{"compound": "amorphous multicomponent oxide with In, Ga and Zn cations in a mole ratio of 2:1:3", "system": "O atom (bonded to 1 In and 3 Zn at 1.95 to 2.27 Å), defect-free, quenched sample 1", "method": "r²SCAN", "remark": "such values missed their lab check; a learned potential made the glass", "quadrupole coupling C_Q of ¹⁷O [MHz]": 5.04, "field-gradient asymmetry η": 0.37}
{"compound": "amorphous InGaZnO4 with a low mass density of 5.24 g cm⁻³", "system": "O atom (bonded to 1 In and 3 Zn; 2.88 Å from the defect) at interstitial H (charge -1; as H on metal; nearest metals Zn at 1.6 Å, Zn at 1.7 Å, In at 3.3 Å, Zn at 3.4 Å and Zn at 3.4 Å)", "method": "LAK on r2SCAN geometries", "remark": "such values missed their lab check; a learned potential made the glass; usually not the lowest form at this charge", "quadrupole coupling C_Q of ¹⁷O [MHz]": 3.05}
{"compound": "amorphous In-Ga-O with In:Ga = 1:2", "system": "O atom (bonded to 2 In and 2 Ga; to 1 In and 2 Ga without the defect; 3.17 Å from the defect) at an O vacancy holding one H (charge -1; as H on metal; the missing O was bonded to 4 Ga; nearest metals Ga at 1.7 Å, Ga at 2.0 Å, Ga at 2.2 Å, Ga at 2.2 Å and Ga at 3.3 Å)", "method": "r²SCAN", "remark": "such values missed their lab check; a learned potential made the glass; it may ionize in a larger cell; metals trap two of the electrons, and in HSE06 such forms are almost never as stable as charge +1", "quadrupole coupling C_Q of ¹⁷O [MHz]": 4.25, "field-gradient asymmetry η": 0.29}
{"compound": "amorphous In-Ga-O with In:Ga = 2:1", "system": "O atom (bonded to 1 In and 3 Ga at 1.95 to 2.27 Å), defect-free, quenched sample 2", "method": "r2SCAN with semicore states", "remark": "such values missed their lab check; a learned potential made the glass", "quadrupole coupling C_Q of ¹⁷O [MHz]": -2.46}